1. Sr2SnPbO6 (Cm): SevenNet-l3i5+D3(BJ) (machine-learned potential) ΔEf -2.0 eV/atom